At the r²SCAN+rVV10 level, the reaction B(CH3)3(g) → B(CH3)2* + CH3* (dissociative adsorption; B(CH3)2 goes to the C atom and CH3 to the Si atom) at two bonded surface atoms (bare Si and bare C) on otherwise H-covered (11-20) surface of 4H-SiC (1.07 nm² cell) shows a d(B–C) at the TS (bond formed) of 2.36 Å, a d(C–Si) at the TS (bond formed) of 2.58 Å, a TS bond length of the B–C bond that is cleaved of 1.63 Å and a lower bound on the imaginary frequency of the transition state of 131 1/cm. According to LAK on r²SCAN geometries, a Zn atom (bonded to 4 O; 3.88 Å from the defect) at interstitial H (charge -1; as H on metal; nearest metals Zn at 1.7 Å, In at 1.9 Å, Zn at 2.6 Å, Zn at 3.4 Å and Ga at 3.4 Å) in glassy InGaZnO₄ (remark: such values missed their lab check; a learned potential made the glass; usually not the lowest form at this charge) has a ⁶⁷Zn NMR quadrupolar coupling parameter C_Q of -9.7 MHz. According to r²SCAN+rVV10, Pca2₁ Hf₀.₅Zr₀.₅O₂ with 3.12% Ti on the cation sites (stress-free, one quasi-random Zr16Hf15TiO64 cell, uniform polarization reversal through the tetragonal structure) (remark: not checked against measurements) has a ferroelectric switching barrier of 56.2 meV per formula unit, an energy of the polarization-reversed state with respect to the starting state, for a fixed dopant arrangement of -0.1 meV per formula unit and a ½ΔP on switching, c-axis component of 53.7 μC/cm2. According to transition-state theory on rev-vdW-DF2//r²SCAN+rVV10, aniline adsorbed on dried amorphous SiO2, with strained, exposed Si and 1.4 free OH per nm² (1.45 nm² cell) (remark: not checked against measurements; one patch of a glass that a learned potential made; the slab has a lower form) has an Arrhenius parameter Ea of molecular desorption at 250 °C of 1.50 eV, a log10 of the first-order rate constant for molecular desorption in s⁻¹ at 150 °C of 0.6, a log10 of the first-order rate constant for molecular desorption in s⁻¹ at 250 °C of 4.0, a log10 of the first-order rate constant for molecular desorption in s⁻¹ at 350 °C of 6.3 and a log10 of the first-order rate constant for molecular desorption in s⁻¹ at 450 °C of 8.0. At the DFT (r2SCAN) level, Zn at the Σ5 (210)[001] symmetric tilt grain boundary in bcc Mo (substituting for Mo 0.5 Å from the boundary plane, one solute atom per 0.89 nm²) (remark: this method missed its lab check) shows a segregation energy relative to a substitutional site in bulk Mo (negative = favorable segregation) of -0.63 eV. According to scalar-relativistic MP2, a pair of neutral Br and Tl atoms in vacuum (lowest electronic state found, relative to the separate atoms) (remark: not checked against measurements; lacks spin-orbit coupling, which matters here) has an interaction energy at a separation of 1.1 Å of 155.8 eV, an interaction energy at a separation of 1.2 Å of 100.5 eV, an interaction energy at a separation of 1.3 Å of 65.44 eV, an interaction energy at a separation of 1.4 Å of 42.61 eV, an interaction energy at a separation of 1.5 Å of 27.41 eV and an interaction energy at a separation of 1.6 Å of 17.12 eV. According to transition-state theory on optB88-vdW//r²SCAN+rVV10, the reaction Ru(EtCp)2 → C14H17Ru* + H* (by C-H scission; Ru(EtCp)2 = bis(ethylcyclopentadienyl)ruthenium) at a full inhibitor layer of diethyl sulfide (bound by Et2S → C2H5S* + C2H5*; 2.5 per nm²), less one molecule per cell, on clean Ru(0001) surface (1.57 nm² cell, gas at 10 Pa) (remark: not checked against measurements; an unconfirmed saddle; the inhibitors move aside, over an unknown barrier; with estimated vibrations) has an Arrhenius Ea of the reaction from the adsorbed state at 250 °C of 0.69 eV, a log10(k/s⁻¹) from the adsorbed state at 250 °C of 6.4, a log kb (base 10, backward reaction, s⁻¹) at 250 °C of 9.3 and a log10 γ (γ = reaction probability per collision) at 250 °C of -1.3. According to HSE06-D3(BJ)//r²SCAN+rVV10 with a ωB97M-V cluster correction, the etch step (*Si)2(*SiH)Si(NH2) + H2O(g) + H2O(g) → (*Si)(*SiH)Si(NH2)(OH) + *SiH + H2O(g) (H2O breaking the Si-Si back bond, with a second H2O as the proton's relay) on silicon (100)-(2×1) surface whose dimers each carry one NH₂ and one H, with NH₂ always on the same side of the row (1.18 nm² cell) (remark: r2SCAN+rVV10 missed its lab check on barriers) has an energy barrier from the adsorbed reactants to the transition state of 2.01 eV, an ETS (relative to separated reactants) of 0.94 eV and a transition-state energy relative to the adsorbed products of 1.82 eV. According to r²SCAN+rVV10, the band of the skeletal bend at C bonded to C and three F (mixed with the skeletal bend at C bonded to C and two O; antisymmetric C-F stretch of CF bonded to C and two F; the 2nd highest in wavenumber of 4 such; one mode per cell) at the reacting site after the step OH* + CF3COOH → O2CCF3* + H2O on hydroxylated (-111) surface of monoclinic HfO₂ with 2.3 terminal OH/nm² and 2.3 bridging OH/nm² (1.3 nm² cell) (remark: the product may have lower forms) has a contribution of the assigned motion to the band of 48 %.